## bare GaAs(110), surface As atom (bonded to 3 Ga, and to Ga of the adsorbate; 0.2 Å below the adsorbate-free surface's top heavy atom; one of 2 alike) beside reacted GaEt3 (split into C4H10Ga (on As) and C2H5 (on Ga)), coverage 0.74 per nm²
r2SCAN ΔSCF on r2SCAN+rVV10 geometries results
remark: its lab check passed, but had no case like this; its calibration, in a metal, may not carry over; other products may be lower
As 3d5/2 binding energy (referenced to the vacuum level of the adsorbate-free surface, calibrated to one measured line): 45.67 eV

## bare Cu(100) slab, As atom (bonded to 3 H, and to Cu of the surface) of intact adsorbed AsH3, adsorption density 0.99 nm⁻²
RPBE ΔSCF on r2SCAN+rVV10 geometries results
remark: its lab check passed, but had no case like this; its calibration, in a metal, may not carry over
binding energy of the As 3d5/2 photoemission line (zero at the Fermi level, calibrated using one measured line): 42.77 eV

## bare (110) face of In₀.₅Ga₀.₅As, surface As atom (bonded to 2 Ga and In, and to Si of the adsorbate; 0.5 Å below the adsorbate-free surface's top heavy atom) beside reacted SiH2Cl2 (split into ClH2Si (on As) and Cl (on Ga)), adsorption density 0.69 nm⁻²
r2SCAN ΔSCF on r2SCAN+rVV10 geometries results
remark: its lab check passed, but had no case like this; the alloy is an ordered stand-in; its calibration, in a metal, may not carry over; other products may be lower
As 3d5/2 binding energy (referenced to the vacuum level of the adsorbate-free surface, calibrated to one measured line): 46.01 eV

## bare InAs(110), surface As atom (bonded to 3 In, and to Si of the adsorbate; 0.3 Å below the adsorbate-free surface's top heavy atom) beside the adsorbed product of the step SiMe3(NMe2) → SiMe3* + NMe2*, coverage 0.64 per nm²
PBEsol ΔSCF on r2SCAN+rVV10 geometries results
remark: its lab check passed, but had no case like this; its calibration, in a metal, may not carry over; the product may have lower forms
As 3d5/2 binding energy (referenced to the vacuum level of the adsorbate-free surface, calibrated to one measured line): 45.62 eV